bixbyite scandium oxide, migration of the nickel interstitial, net charge 0 by DFT (r2SCAN) => barrier to long-range migration in three dimensions 0.81 eV
ZnSO4 (Pnma), (110) surface, ending in O over O and O, from the bulk band edges by DFT (r2SCAN) => conduction band minimum below the vacuum level 3.14 eV